KTlGa2I4 (P2/m, #10) / r2SCAN+rVV10 / splitting of the top two valence bands: 1.00 eV